At the HSE06 level, TiMo2SiC4(11-20) (space group P3m1, #156) (6.6 Å film) (remark: doubtful: this k-mesh is coarse for a metal) shows an electron affinity of 4.1 eV.
At the HISS level, Ag2CdSiSSe3(010) (space group Cm, #8) (12.2 Å film) shows an electron affinity of 4.2 eV.
At the PBEsol level, Na3Sr3Sb2Bi(10-10) (space group P-62m, #189) (14.2 Å film) shows an electron affinity of 2.4 eV.
At the TASK level, SrMoO4(100) (space group Cmcm, #63) (3.8 Å film) shows an electron affinity of 2.1 eV.
According to HSE12+SOC, Li2TlAsS4(100) (space group I-42m, #121) (6.6 Å film) has an electron affinity of 3.5 eV.
According to r2SCAN, PbCd2STe2(11-20) (space group P3m1, #156) (4.7 Å film) has an electron affinity of 3.1 eV.
At the PBEsol level, alpha-LiIO3(10-10) (9.4 Å film) shows an electron affinity of 2.7 eV.
At the r2SCAN+D3(BJ) level, a sheet of Mo2S3Te (space group P2/m) (3 layers) (remark: doubtful) shows an electron affinity of 4.9 eV.